| Formula | Space group | Theory | Result |
|---|---|---|---|
| CaPdCuZn | R3m | r2SCAN meta-GGA | absorptive part of the interband relative permittivity at 3 eV 5.2; absorptive part of the interband relative permittivity at 5 eV 4.2 |
| ThSc4Mg3 | P4/mmm, #123 | r2SCAN meta-GGA | absorptive part of the interband relative permittivity at 0.5 eV 83; absorptive part of the interband relative permittivity at 0.75 eV 50; absorptive part of the interband relative permittivity at 1 eV 32; absorptive part of the interband relative permittivity at 1.25 eV 24; absorptive part of the interband relative permittivity at 1.5 eV 24; absorptive part of the interband relative permittivity at 2 eV 21 |
| LaMgNi2 | Pnma, #62 | r2SCAN meta-GGA | absorptive part of the interband relative permittivity at 0.5 eV 62; absorptive part of the interband relative permittivity at 0.75 eV 50; absorptive part of the interband relative permittivity at 1 eV 41; absorptive part of the interband relative permittivity at 1.25 eV 35; absorptive part of the interband relative permittivity at 1.5 eV 27; absorptive part of the interband relative permittivity at 2 eV 22 |
| Mg6Pd10Ag | P-31m | r2SCAN meta-GGA | absorptive part of the interband relative permittivity at 3 eV 9.0; absorptive part of the interband relative permittivity at 5 eV 4.3 |
| Ti3MoIn2 | Cmmm, #65 | r2SCAN meta-GGA | absorptive part of the interband relative permittivity at 3 eV 21; absorptive part of the interband relative permittivity at 5 eV 11 |
| Y4Te3Se | Cmmm, #65 | r²SCAN+rVV10 | absorptive part of the interband relative permittivity at 3 eV 2.9; absorptive part of the interband relative permittivity at 5 eV 8.0 |
| CuIn3 | P21/m, #11 | r2SCAN meta-GGA | absorptive part of the interband relative permittivity at 3 eV 6.2; absorptive part of the interband relative permittivity at 5 eV 2.4 |
| Mg2CuN | Cmcm, #63 | r2SCAN meta-GGA | absorptive part of the interband relative permittivity at 0.5 eV 15; absorptive part of the interband relative permittivity at 0.75 eV 14; absorptive part of the interband relative permittivity at 1 eV 19; absorptive part of the interband relative permittivity at 1.25 eV 18; absorptive part of the interband relative permittivity at 1.5 eV 9.4; absorptive part of the interband relative permittivity at 2 eV 9.2 |